Crystal; System; Method; Result
reactant-side complex (gas-phase silylation, GaF3 + SiHCl3 → Ga(SiCl3)F2 + HF); S = 0; ωB97X-D3(BJ); "Ga-F distance (bond that the reaction breaks) 1.76 Å; Ga-F Mayer bond order (bond that the reaction breaks) 0.92; H-Si distance (bond that the reaction breaks) 1.46 Å; H-Si Mayer bond order (bond that the reaction breaks) 0.95; Ga-Si distance (bond that the reaction forms) 3.46 Å; Ga-Si Mayer bond order (bond that the reaction forms) 0.00"
ligand-exchange intermediate for TiF4(g) + Ga(CH3)3(g) → Ti(CH3)F3(g) + Ga(CH3)2F(g); S = 0, new bonds formed and old bonds not yet broken; ωB97X-D3(BJ); "Ga-F distance (bond that the reaction forms) 1.93 Å; Ga-F Mayer bond order (bond that the reaction forms) 0.44"